Computed values

When Ti2AlC MAX phase is calculated with DFT-r2SCAN, the formation energy is -0.79 eV/atom.

When TlCuThSe3 in Cmcm is calculated with a photodiode's simulation (drift-diffusion, with HSE06's gap and AMSET on r2SCAN's bands), the product of 3 dB bandwidth and QE is 0.00 GHz.